We ran LAK on r2SCAN geometries on an In atom (bonded to 5 O and 1 H; to 5 O without the defect; 2.04 Å from the defect) at an O vacancy holding one H (charge +1; as H on metal; the missing O was bonded to 3 In and 1 Zn; nearest metals Zn at 2.0 Å, In at 2.1 Å, In at 2.2 Å, In at 2.8 Å and In at 3.5 Å) in indium zinc oxide (amorphous, 2 In per 1 Zn) (remark: such values missed their lab check, which had only other elements; a learned potential made the glass) and found that its quadrupole coupling C_Q of ¹¹⁵In is 155 MHz.